Calculated properties

According to DFT-r2SCAN, Al3PAs2 in I-4m2 (pressure: 2 GPa) has a volume change of -2.318 %.
According to DFT-r2SCAN, RbPbSbCl6 in P312 (pressure: 1 GPa) has a volume change of -7.432 %.
At the r²SCAN+D3(BJ) level, Zr3SSe5 in P3m1 (at 2 GPa) shows a volume change of -5.197 %.
According to DFT-r2SCAN, wurtzite GaP (pressure: 2 GPa) has a volume change of -2.158 %.
At the DFT-r2SCAN level, Ga4PAsSb2 in R3m (pressure: 6 GPa) shows a volume change of -7.676 %.
According to DFT-HSE06, Sr3Zn3BiAs2H3 in R3 (pressure: 2.5 GPa) has a volume change of -4.839 %.
According to DFT-r2SCAN, Al3P2As in P3m1 (pressure: 2 GPa) has a volume change of -2.198 %.
At the DFT-r2SCAN level, anatase HfO2 (pressure: 6 GPa) shows a volume change of -2.843 %.
According to DFT-r2SCAN, Ce4Mn4SiGe3 in I4mm (pressure: 10 GPa) has a volume change of -8.745 %.
According to DFT-r2SCAN, Al2PAs in P-4m2 (pressure: 2 GPa) has a volume change of -2.256 %.
According to DFT-r2SCAN, layered LiMoO2 in R-3m (at 2 GPa) has a volume change of -1.099 %.
At the DFT-r2SCAN level, rhombohedral LaFeO3 (pressure: 7.5 GPa) shows a volume change of -5.092 %.
At the DFT-r2SCAN level, B4N2PAs in P3m1 (pressure: 12 GPa) shows a volume change of -5.192 %.
According to DFT-r2SCAN, Sr4Te3 in R-3m (pressure: 2 GPa) has a volume change of -6.309 %.
According to DFT-HSE06, GeSi4 in I-4m2 (at 1.5 GPa) has a volume change of -1.544 %.
According to DFT-r2SCAN, PbTi2O5 in Pmmn (at 1.5 GPa) has a volume change of -5.724 %.
According to DFT-r2SCAN, Sc2InAl2N5 in R-3m (pressure: 12 GPa) has a volume change of -4.681 %.
At the DFT-r2SCAN level, In4NAs3 in P3m1 (pressure: 1.5 GPa) shows a volume change of -2.175 %.
According to DFT-r2SCAN, TiSi2C3 in P3m1 (pressure: 5 GPa) has a volume change of -2.329 %.
According to DFT-r2SCAN, wurtzite ZnTe in P63mc (pressure: 0.5 GPa) has a volume change of -0.988 %.
At the DFT-r2SCAN level, GeSiC in P3m1 (pressure: 3 GPa) shows a volume change of -2.198 %.
According to DFT-r2SCAN, AlB2N3 in I-4m2 (pressure: 3 GPa) has a volume change of -0.949 %.
At the DFT-r2SCAN level, TiSiC2 in P-4m2 (pressure: 1.5 GPa) shows a volume change of -0.769 %.
At the r²SCAN+D3(BJ) level, HfSe2 in R-3m (pressure: 0.5 GPa) shows a volume change of -1.645 %.
According to DFT-r2SCAN, Pb2CdS2Se in P-3m1 (pressure: 1 GPa) has a volume change of -1.536 %.
According to DFT-r2SCAN, Mn4Fe2GeSi in P-4m2 (pressure: 8 GPa) (remark: doubtful) has a volume change of -5.614 %.
At the DFT-r2SCAN level, ScNb2Mn3 in P4/mmm (pressure: 8 GPa) (remark: doubtful: the cells may be in different spin or electronic states, so their differences needn't come from the stated change) shows a volume change of -6.587 %.
According to DFT-r2SCAN, La2PtAl3 in R-3m (pressure: 1 GPa) has a volume change of -1.113 %.
At the DFT-r2SCAN level, MgZn2O3 in P3m1 (pressure: 15 GPa) shows a volume change of -8.322 %.
According to DFT-r2SCAN, AlB4N5 in R3m (pressure: 15 GPa) has a volume change of -4.139 %.
At the DFT-r2SCAN level, Sn3GeO8 in P-4m2 (at 2.5 GPa) shows a volume change of -1.412 %.
At the DFT-HSE06 level, YSc2AlN4 in R-3m (pressure: 6 GPa) shows a volume change of -2.662 %.